When BaNi(SeO3)2 [C2/c, #15] is calculated with r²SCAN+U, the valence band effective density of states Nv at 300 K is 8.7e+19 per cm³, the spacing between the uppermost valence band and the next one of like spin is 0.00 eV and the splitting between the highest spin-up and highest spin-down valence states is 0.37 eV.
When Mg8Ga2Sn [C2/m, #12] is calculated with r²SCAN, the volume is 21.3 A^3/atom.